Calculated properties

C3H4LiN7O (P-1) by r2SCAN+rVV10 -> electron effective mass mn* (density of states) 2.0 mₑ, effective conduction band density of states (300 K) 7.2e+19 cm⁻³, energy offset of the second conduction band from the first 0.37 eV, valence-band hole effective mass 4.4 mₑ, valence-band density-of-states effective mass 9.3 mₑ, hole effective density of states (Nv) at 300 K 7.1e+20 cm⁻³
ZrCe₃K₃S₈ (R-3m) by r2SCAN+rVV10 -> electron effective mass mn* (density of states) 0.71 mₑ, effective conduction band density of states (300 K) 1.5e+19 cm⁻³, energy separation to the next conduction band of the same spin 0.24 eV, energy of the opposite-spin conduction band minimum above the CBM 0.03 eV, valence-band density-of-states effective mass 17 mₑ, hole effective density of states (Nv) at 300 K 1.8e+21 cm⁻³
Rb₁₀Se₄S (I4/m) by r2SCAN+rVV10 -> electron effective mass mn* (density of states) 0.33 mₑ, effective conduction band density of states (300 K) 4.8e+18 cm⁻³, energy offset of the second conduction band from the first 1.07 eV, valence-band hole effective mass 6.2 mₑ, valence-band density-of-states effective mass 18 mₑ, hole effective density of states (Nv) at 300 K 1.9e+21 cm⁻³
FrAuS2 (Cmcm) by r2SCAN+rVV10 -> electron effective mass mn* (density of states) 1.9 mₑ, effective conduction band density of states (300 K) 6.4e+19 cm⁻³, energy offset of the second conduction band from the first 0.00 eV, valence-band hole effective mass 1.3 mₑ, valence-band density-of-states effective mass 3.3 mₑ, hole effective density of states (Nv) at 300 K 1.5e+20 cm⁻³
Pa₂SrSe₆ (P-31m) by r2SCAN+rVV10 -> electron effective mass mn* (density of states) 9.8 mₑ, effective conduction band density of states (300 K) 7.7e+20 cm⁻³, energy offset of the second conduction band from the first 0.01 eV, valence-band hole effective mass 1.7 mₑ, valence-band density-of-states effective mass 3.6 mₑ, hole effective density of states (Nv) at 300 K 1.7e+20 cm⁻³
GaInTl₂Br₆ (R-3) by r2SCAN+rVV10 -> electron effective mass mn* (density of states) 0.93 mₑ, effective conduction band density of states (300 K) 2.3e+19 cm⁻³, energy offset of the second conduction band from the first 1.84 eV, valence-band hole effective mass 1.1 mₑ, valence-band density-of-states effective mass 3.4 mₑ, hole effective density of states (Nv) at 300 K 1.6e+20 cm⁻³
CuSn(SO4)2 (P-1) by r²SCAN -> electron effective mass mn* (density of states) 11 mₑ, effective conduction band density of states (300 K) 9.8e+20 cm⁻³, energy separation to the next conduction band of the same spin 2.54 eV, valence-band hole effective mass 10 mₑ, valence-band density-of-states effective mass 6.8 mₑ, hole effective density of states (Nv) at 300 K 4.4e+20 cm⁻³
zinc-blende CdS (F-43m) by r²SCAN -> electron effective mass mn* (density of states) 0.16 mₑ, effective conduction band density of states (300 K) 1.6e+18 cm⁻³, valence-band hole effective mass 0.88 mₑ, valence-band density-of-states effective mass 2.4 mₑ, hole effective density of states (Nv) at 300 K 9.1e+19 cm⁻³, energy offset between the first and second valence bands 0.00 eV [measured: CdS (wurtzite, P63mc): hole mass = 0.8 m_e]
FeBa₂SbSe₅ (Pnma) by r2SCAN+rVV10 -> electron effective mass mn* (density of states) 4.4 mₑ, effective conduction band density of states (300 K) 2.3e+20 cm⁻³, energy separation to the next conduction band of the same spin 0.00 eV, valence-band hole effective mass 4.0 mₑ, valence-band density-of-states effective mass 4.0 mₑ, hole effective density of states (Nv) at 300 K 2e+20 cm⁻³
Mo₂TiSr₃O₉ (C2) by r2SCAN+U -> electron effective mass mn* (density of states) 6.1 mₑ, effective conduction band density of states (300 K) 3.8e+20 cm⁻³, energy separation to the next conduction band of the same spin 0.00 eV, valence-band hole effective mass 2.0 mₑ, valence-band density-of-states effective mass 6.2 mₑ, hole effective density of states (Nv) at 300 K 3.9e+20 cm⁻³
Cu3NbTe3Se (R3m) by r2SCAN+rVV10 -> electron effective mass mn* (density of states) 2.3 mₑ, effective conduction band density of states (300 K) 8.8e+19 cm⁻³, energy offset of the second conduction band from the first 0.43 eV, valence-band hole effective mass 0.46 mₑ, valence-band density-of-states effective mass 0.45 mₑ, hole effective density of states (Nv) at 300 K 7.5e+18 cm⁻³
CrCuBaTe₃ (P2₁/m) by r2SCAN+rVV10 -> electron effective mass mn* (density of states) 1.7 mₑ, effective conduction band density of states (300 K) 5.4e+19 cm⁻³, energy separation to the next conduction band of the same spin 0.01 eV, valence-band hole effective mass 0.53 mₑ, valence-band density-of-states effective mass 0.99 mₑ, hole effective density of states (Nv) at 300 K 2.5e+19 cm⁻³
SnMn₂CdO₆ (R3) by r2SCAN+U -> electron effective mass mn* (density of states) 3.2 mₑ, effective conduction band density of states (300 K) 1.5e+20 cm⁻³, energy separation to the next conduction band of the same spin 0.56 eV, energy of the opposite-spin conduction band minimum above the CBM 0.96 eV, valence-band hole effective mass 1.1 mₑ, valence-band density-of-states effective mass 2.1 mₑ
PbAg₂SrBr₆ (R-3) by r2SCAN+rVV10 -> electron effective mass mn* (density of states) 1.3 mₑ, effective conduction band density of states (300 K) 3.6e+19 cm⁻³, energy offset of the second conduction band from the first 0.49 eV, valence-band hole effective mass 2.6 mₑ, valence-band density-of-states effective mass 8.4 mₑ, hole effective density of states (Nv) at 300 K 6.1e+20 cm⁻³
PaRb₂Po₃ (C2/m) by r2SCAN+rVV10 -> electron effective mass mn* (density of states) 14 mₑ, effective conduction band density of states (300 K) 1.4e+21 cm⁻³, energy separation to the next conduction band of the same spin 0.01 eV, valence-band density-of-states effective mass 27 mₑ, hole effective density of states (Nv) at 300 K 3.5e+21 cm⁻³, ΔE to next VB (same spin) 0.88 eV
cesium dihydrogen phosphite (P2₁/c) by r²SCAN -> electron effective mass mn* (density of states) 6.0 mₑ, effective conduction band density of states (300 K) 3.7e+20 cm⁻³, energy offset of the second conduction band from the first 0.00 eV, valence-band hole effective mass 42 mₑ, valence-band density-of-states effective mass 23 mₑ, hole effective density of states (Nv) at 300 K 2.9e+21 cm⁻³